When cubic CuIr in #221 is calculated with r2SCAN, the formation energy is 0.3 eV per atom.
When cubic AlCu2Si in #225 is calculated with TM, the formation energy is 0.1 eV per atom.
We ran LMBJ on tetragonal AlGa2P3 in #119 (at 6 GPa) and found that its computed smallest direct gap is 2.471 eV.
We ran r2SCAN on Ba2CdIn in Fm-3m (on the lattice of Ba2ZnIn) and found that its mean distance to the nearest neighbour is 3.627 Å and its mean distance from the Cd site to its 8 nearest neighbours is 3.627 Å.
When cubic GaNiRhZr in #216 is calculated with HSE06, the lowest optical phonon at the zone centre (negative if imaginary) is 101.0 cm⁻¹.
We ran r²SCAN+D3(BJ)-ATM+SOC on triclinic GaTlAg2SSe3 in #1 and found that its formation energy is -0.4 eV per atom.
When rhombohedral ZnSiO3 in #161 is calculated with r²SCAN+D3(BJ)-ATM, the computed smallest direct gap is 4.638 eV.
We ran RPA@r²SCAN on hexagonal HfGe in #194 (from an initial WZ structure) and found that its formation energy is -0.2 eV per atom.
When monoclinic H2Pb2SOI2 in #8 is calculated with rVV10 (remark: doubtful: the cell and its end members may not have kept one structure), the energy of mixing from HPbOI and HPbSI in the C2/m structure is 45.81 meV/atom.
When trigonal AuB in #164 is calculated with TM, the density of states within about 0.2 eV of the Fermi level is 0.355 states/eV per atom and the mean Fermi velocity is 7.877 10⁵ m/s.
When rhombohedral SnGe2Pb5 in #160 is calculated with optB88-vdW (remark: doubtful: it includes the strain energy of another functional's geometry), the formation energy is 0.3 eV per atom.
We ran r2SCAN on cubic TlLiK2Cl6 in #225 (remark: without LO-TO splitting) and found that its highest zone-center phonon is 290 cm⁻¹.
When Cd5S4Se in Imm2 is calculated with N12 (remark: doubtful: it includes the strain energy of another functional's geometry), the formation energy is -0.5 eV per atom.
When MgV4GaC2 in P-6m2 is calculated with PET-OMAD-S (machine-learned potential), the shear modulus (Hill average) is 87.78 GPa, the Young's modulus (Hill average) is 217.2 GPa, the elastic constant C11 is 258.5 GPa, the elastic constant C12 is 82.37 GPa, the elastic constant C13 is 78.29 GPa and the elastic constant C33 is 245.3 GPa.
We ran PBEsol on tetragonal GaScCa in #129 and found that its resistivity times mean free path, ρλ (in the basal plane) is 30.47 10⁻¹⁶ Ω m², its resistivity times mean free path, ρλ (along c) is 59.63 10⁻¹⁶ Ω m², its Poisson's ratio (Hill average) is 0.307, its longitudinal speed of sound in a polycrystal is 4.524 km/s, its transverse speed of sound in a polycrystal is 2.387 km/s and its elastic Debye temperature is 270.6 K.
When orthorhombic Ni2Co2FeMn3 in #21 is calculated with PBEsol (remark: doubtful), the magnetic moment is 0.3 μB per atom.